First-principles data

the gas-phase dissociative ionization e⁻ + AlMe2(NEt2) → AlMe(NEt2)⁺ + CH3 + 2 e⁻ by ωB97M-V//ωB97X-D3(BJ) (remark: not checked against measurements) → thermochemical threshold energy at 0 K 9.26 eV
a Si dangling bond (backed by three Si) with B in place of the Si near the interface of HfO2 on Si(001), 0.6 Å into the Si from interface 1, the upper (001) face of Si against HfO2 by HISS (remark: one site in one model; shallow levels aren't counted) → stable charge with the Fermi level at the VBM of Si 0.00 e, stable charge with the Fermi level at the CBM of Si -1 e
dissociative electron capture by gaseous SiFClI to give SiFI + Cl⁻ by CCSD(T)//ωB97X-D3(BJ) (remark: not checked against measurements) → thermochemical threshold energy at 0 K -0.73 eV
monoclinic HfO$_{2}$ (space group P2$_{1}$/c, #14), point defect Li$_{\mathrm{Hf}}$, charge -2, spin 1/2, about C1 symmetry, nucleus: O with 3 Hf at 2.03 to 2.16 Å, 2.8 Å from the atom with the most spin by HSE (remark: this charge is never the stable one) → net p spin on the atom (in its PAW sphere) 0.032 electrons
amorphous SiO2 with 4.1 OH per nm², reaction O-H* + HfCp(NMe2)3 → O-Hf(C5H5)(NMe2)2* + HNMe2 (HfCp(NMe2)3 = (cyclopentadienyl)tris(dimethylamido)hafnium) at a full inhibitor layer of methanesulfonic acid (bound by MeSO3H + OH* → CH3SO3* + H2O; 3.4 per nm²), less one molecule per cell,, 1.45 nm² cell by r²SCAN+rVV10 (remark: not checked against measurements; an unconfirmed saddle; one patch of a glass that a learned potential made; the slab has a lower form) → transition-state energy (relative to the separated reactants) -0.35 eV, activation barrier (from the adsorbed state) 0.41 eV, shift of the transition-state energy by the inhibitor (inhibited less uninhibited surface, each at its best site) 1.24 eV
wurtzite AlN (space group P6$_{3}$mc, #186), (O$_{\mathrm{N}}$ + H$_{\mathrm{i}}$) complex, charge +1, spin 1/2, about Cs symmetry, nucleus: O with 4 Al at 1.93 to 1.98 Å, part of the defect, 2.32 Å from the atom with the most spin by r²SCAN on HSE06 geometries (remark: this charge is never the stable one; in a test radical the isotropic part was over 25% off the all-electron value) → isotropic ¹⁷O hyperfine coupling a -17.3 MHz, axial ¹⁷O hyperfine coupling b (A∥ = a + 2b) -4.47 MHz
amorphous InGaZnO$_{4}$, In atom (neighbours O at 2.08, 2.11, 2.12, 2.19 and 2.27 Å; nearest metal Ga at 2.93 Å; 5.14 Å from the defect) at an O vacancy (charge +1; the missing O was bonded to 1 In, 2 Ga and 1 Zn; nearest metals Ga at 2.0 Å, In at 2.4 Å, Ga at 2.5 Å, Ga at 2.8 Å and Zn at 2.9 Å) by LAK on r²SCAN geometries (remark: a learned potential made the glass; it may ionize in a larger cell; this form is never the stable one in HSE06) → net s spin on the atom (in its PAW sphere) 0.004 electrons, net p spin on the atom (in its PAW sphere) 0.003 electrons, net d spin on the atom (in its PAW sphere) 0.001 electrons
bare α-Al$_{2}$O$_{3}$ (0001) substrate, Hf atom (in C9H24HfN3; bonded to 3 N, and to 3 O of the surface) of the adsorbed product of the step Hf(NEtMe)4 → Hf(NEtMe)3* + NEtMe*, surface coverage 0.73 nm⁻² by HSE06 ΔSCF on r²SCAN+rVV10 geometries (remark: not checked against measurements; the product may have lower forms; less sure, as electrons probably drifted into a level that the hole pulls down; less sure for a transition metal in a compound) → core-level Hf 4f7/2 binding-energy shift (relative to Hf bonded to 4 N in gaseous Hf(NEtMe)4) 1.55 eV
cyclo[CH(SiH$_{2}$)CHCHCHCH](a) → cyclo[CH(SiH)CHCHCHCH](a) + H(a) step on a Mo$_{3}$Si(110) slab with Si termination by r²SCAN+rVV10//rev-vdW-DF2 (remark: the same calculation in rev-vdW-DF2 missed its lab check) → activation barrier from the adsorbed reactant 0.33 eV
ZrO$_{2}$:Y (Pca2₁, 6.25% cation-site substitution, 1.56% of O sites vacant for charge balance), (001) film, +1% biaxial strain, Zr$_{30}$Y$_{2}$O$_{63}$ SQS cell, homogeneous polarization switching via the tetragonal phase by r²SCAN+rVV10 (remark: the tetragonal structure is no minimum here, so the path may pass by others) → mean travel of the anions relative to the cations 0.511 Å, effective charge of an anion over its travel -1.93 e
Cu adatom on free-standing single-layer 1T-PtSe$_{2}$ with a V_Pt monovacancy by r²SCAN+rVV10 (remark: this method missed its lab check; may not be converged) → energy relative to the free atom (at the transition state for passing through) -2.39 eV, energy relative to bulk Cu (at the transition state for passing through) 1.75 eV, energy relative to an adatom on the pristine sheet (at the transition state for passing through) -0.27 eV
perovskite-type CaTiO$_{3}$, (111) film at +2% biaxial strain, space group Pc by r²SCAN+rVV10 (remark: not checked against measurements) → share of O in the valence band edge 0.95, share of Ti in the conduction band edge 0.93, share of O in the conduction band edge 0.05
a-In-Zn-O (cation ratio In:Zn = 2:1), O atom (bonded to 1 In and 2 Zn; 3.51 Å from the defect) at an O vacancy (charge 0; the missing O was bonded to 2 In and 2 Zn; nearest metals In at 1.7 Å, Zn at 2.2 Å, In at 2.4 Å, Zn at 2.6 Å and Zn at 3.3 Å) by LAK on r²SCAN geometries (remark: such values missed their lab check; a learned potential made the glass) → quadrupole coupling C_Q of ¹⁷O 4.72 MHz
CCHOH* → CHC* + OH* on Ru(0001) by harmonic transition-state theory on RPBE//rev-vdW-DF2 → log10 of the forward rate constant in s⁻¹ (200 °C) 4.4, log10 of the forward rate constant in s⁻¹ (300 °C) 5.9, log10 of the forward rate constant in s⁻¹ (400 °C) 7.0, log10 of the backward rate constant in s⁻¹ (300 °C, per site at unit coverages) 3.3
SiH3SiH2SiH2 adsorbed on Si-terminated C54-TiSi2(111) precovered with 10.3 Cl per nm², 1.36 nm² cell by RPBE//rev-vdW-DF2 (remark: the same calculation in rev-vdW-DF2 missed its lab check on clean surfaces; the surface itself rearranges; the layer rearranges into a lower form than its reference; the layer has a lower arrangement that the search missed; may include a further rebuilding of the surface) → formation energy (against SiH4(g) and H2(g)) 1.60 eV, change in adsorption energy from the clean surface (positive if weaker) 1.17 eV
Cu$_{2}$O(100) with 5.6 bridging OH/nm² (model of native copper oxide), reaction H2 → H* + H*, in-plane cell area 1.43 nm² by r²SCAN+rVV10 → Bader charge of the reacting Cu atom at the transition state 0.54 e, Bader charge of the reacting O atom at the transition state -1.20 e